Calculated properties

DFT (PBEsol) gives a (001)-oriented RaCrS2 surface in P4/nmm (9.1 Å film) a vacuum work function of 2.91 eV.